Simulation summary

We ran DFT-HSE06 on a Ru_i center in 4H-SiC (4H polytype, charge -1, spin 1/2, about C1 symmetry, nucleus: Si with 3 C at 1.85 to 1.96 Å and 1 Ru at 2.16 Å, 2.16 Å from the atom with the most spin) and found that its ∫(ρ↑ − ρ↓) dV over the atom's Voronoi cell is 0.027 electrons, its PAW-sphere s spin population of the atom is 0.004 electrons and its p-orbital spin population in the atom's PAW sphere is 0.008 electrons.
We ran DD-PBE0 on HSE06 geometries on a nearest-neighbor F_O–V_O pair in ferroelectric orthorhombic HfO2 (charge 0, spin 1/2, on the O site with 3 Hf at a mean 2.10 Å and the O site with 4 Hf at a mean 2.18 Å, about C1 symmetry, nucleus: Hf with 7 O at 2.03 to 2.26 Å, 5.9 Å from the atom with the most spin) (remark: the electron may be partly the host's own) and found that its ∫(ρ↑ − ρ↓) dV over the atom's Voronoi cell is 0.004 electrons.